First-principles data

crystal; symmetry; system; theory; remark; result; measured
(0001) β-germanium nitride surface; -; 6.2 Å film; LDA; -; CBM depth below vacuum 5.26 eV; -
(100) Mo₂TiHfSi₄ surface; C2/m, no. 12; 12.5 Å film; GGA-PBEsol; -; surface energy γ 2.47 J/m2; -
TiGaSb; Fdd2; (100) surface, 6.6 Å film; rev-vdW-DF2; -; E_vac − EF 4.27 eV; -
SnZr₂GeSi₂N₈; Pm, no. 6; -; LDA; doubtful; hole effective mass mh* harmonically averaged over directions 1.596 m₀; -
NbGaS₂Se₂; Pm, no. 6; 2D slab, 2 layers; r²SCAN+D3(BJ); doubtful; CBM depth below vacuum 5.42 eV; -
Al₆TaTi; P4/mmm, no. 123; Al_Ta⁰ center, 32-atom cell, from the pure elements; GGA-PBEsol; doubtful: it includes the strain energy of another functional's geometry; energy of formation 1.86 eV; -
FePd; P63/mmc; (10-10) surface, 9.3 Å film; GGA-PBEsol; -; surface energy γ 1.75 J/m2; -
Zr₃HfSi₃Ge; Pm, no. 6; -; PET-OMAD-S (machine-learned potential); -; compression modulus 134 GPa; -
Bi3Te2S; P-3m1; P substituting for S, 1 in 6; PBE+D3; doubtful: it includes the strain energy of another functional's geometry; substitution energy E_sub 1.31 eV; -
Ag₃Ni₂; -; (100) slab, about 8 Å thick, with Cu for the outermost Ag; GGA-PBEsol; -; total magnetic moment per atom 0.04 Bohr magnetons per atom; -
rock-salt RbBr; Fm-3m; (110) surface, 12.4 Å film; r²SCAN; -; IP 5.67 eV; -
Nb₄ZrHf₃N₈; P6̄m2, no. 187; -; GGA-PBE; doubtful: it includes the strain energy of another functional's geometry; alloy formation enthalpy from the P3m1 parent compounds ZrNbN₂ and HfNbN₂ 0.362 meV atom⁻¹; -
calcium carbide (CaC₂); I4/mmm, no. 139; V_Ca⁰ center, 48-atom cell, Ca-rich; r²SCAN+rVV10; -; energy of formation 9.06 eV; -
(112̄0) MoHfN₂ surface; P6̄m2, no. 187; 4.4 Å film; GGA-PBEsol; -; N(E) within ~0.2 eV of EF 0.675 states/eV per atom; -
(100) AuCoGe₂ surface; Pmn2₁, no. 31; 7.3 Å film; GGA-PBE; -; E_vac − EF 4.50 eV; -
ordered LiCl₀.₇₅Br₀.₂₅; Cmmm, no. 65; Te_Cl center (site 2 of 2), 1 in 12; GGA-PBE; -; "a 7.384 angstrom; cell length b 10.63 angstrom; unit-cell edge length c 3.816 angstrom; ⟨dNN⟩ (dopant site, 6-fold coordination) 2.788 angstrom; volume change per atom 4.089 %"; -
tungsten mononitride (WN); P6₃mc, no. 186; (112̄0) slab, 7.2 Å film; GGA-PBEsol; -; N(E) within ~0.2 eV of EF 0.429 states/eV per atom; -
ordered ZnS₀.₅Se₀.₅; R3m, no. 160; V_Se⁰ center, 28-atom cell; HSE06@PBE; -; "calculated width of the largest electronic gap close to EF 2.950 eV; calculated HOMO-LUMO energy gap ΔEHL 2.950 eV"; -
LuRbO₂; R3̄m, no. 166; Hᵢ⁰ center, 28-atom cell, from the pure elements; r²SCAN; -; energy of formation 2.65 eV; -
(100) Ca₄P₂O surface; I4/mmm, no. 139; 11.3 Å film; r²SCAN; -; CBM depth below vacuum 2.52 eV; -
GaFeLuO₄; Cm, no. 8; -; AM05; -; total magnetic moment per atom 0.58 Bohr magnetons per atom; -
ordered GaTe₀.₅S₀.₅; -; 2D slab; HSE06; doubtful; IP 5.33 eV; -
VC; Immm; -; rSCAN; -; N(E) within ~0.4 eV of EF 0.550 states/eV per atom; -
(001) AlSc₂N₃ surface; Immm, no. 71; 9.2 Å film; GGA-PBE; -; calculated bandgap 0.88 eV; -
(101̄0) MoVN₂ surface; P3̄m1, no. 164; 7.3 Å film; r²SCAN; -; E_vac − EF 4.43 eV; -
(001) ordered Hf₀.₅Ti₀.₅O₂ surface; P2₁, no. 4; 5.0 Å film; GGA-PBE; -; CBM depth below vacuum 1.98 eV; -
BiSn₂Sr₄SbP₄; Fmm2, no. 42; Ca_Sr center (next to 5 P and 1 Sn), 1 in 8; PBE+D3; doubtful: it includes the strain energy of another functional's geometry; substitution energy E_sub 0.11 eV; -
In₅Ag₄AuSn₂; Cm, no. 8; -; PET-MAD-S 1.6 (machine-learned potential); -; atomic volume 22.4 Å3/atom; -
RuWO₄; Cmmm, no. 65; -; GGA-PBE; -; "a 6.799 angstrom; cell length b 6.892 angstrom; unit-cell edge length c 2.830 angstrom; mass density 8.739 g/cm³; mean NN distance 1.972 angstrom; separation of the closest pair of atoms 1.932 angstrom"; -
β-GaSe; P63/mmc; sheet, 1 layer; LDA; -; CBM depth below vacuum 4.20 eV; GaSe (phase not stated): electron affinity 3.35 eV
Ni₃CoSi₈; Pm3̄m, no. 221; Zn_Ni center, 1 in 6; GGA-PBEsol; -; N(E) within ~0.4 eV of EF 0.278 states/eV per atom; -
Sn2CSi; P3m1; (11-20) surface, 5.9 Å film; SevenNet-l3i5 (machine-learned potential); -; surface energy γ 0.66 J/m2; -